Calculated properties

TiNbAu4 in P4/mmm
functional: r2SCAN meta-GGA
hyperbolic spectral bandwidth Δ(ħω): 0.00 eV
average interband ε₂ between 800 and 2500 nm: 31

Sr3Zn7Al2 in R-3m
functional: r2SCAN meta-GGA
volume-specific absorption cross-section σ_abs/V of a small sphere in H₂O (400–700 nm): 17 μm²/μm³
volume-specific absorption cross-section σ_abs/V of a small sphere in H₂O (700–1350 nm): 3.5 μm²/μm³